DFT results

| Compound | Space group | Theory | Remark | E_form [eV atom⁻¹] |
|---|---|---|---|---|
| La3NOSeS | Cm | LDA | doubtful: it includes the strain energy of another functional's geometry | -2.5 |